DFT results

F_O defect in melt-quenched amorphous InGaZnO4 (quench rate: 270 K/ps), O site, first shell in the undefected cell: 2 Zn at 1.87, 1.98 Å + 2 In at 2.08, 2.22 Å / r²SCAN (remark: a learned potential made the glass; not checked against measurements; one site in one model) / Fermi level, counted upwards from the conduction band minimum, at which the ion takes two electrons and parts into a neutral O vacancy and a distant ion (charge +1): 0.88 eV